Crystal	Space group	Case	Method	Remark	⁴⁷Ti isotropic hyperfine coupling constant [MHz]	Axial component of the ⁴⁷Ti hyperfine tensor, (A∥ − a_iso)/2 [MHz]
anatase O₂Ti	No. 141	copper on the titanium site (Cu_Ti), charge -1, spin 1, about D2d symmetry, nucleus: Ti with 6 O at 1.87 to 1.98 Å, 3.74 Å from the atom with the most spin, mean of 4 alike	PBEsol on HSE06 geometries	hardly checked against measurements for such a metal	-1.44	-0.57